Computed values

- alpha-SnS(010) slab (Pnma, #62), film 6.0 angstroms in thickness: PBEsol (remark: doubtful) γ_surf 0.49 J/m2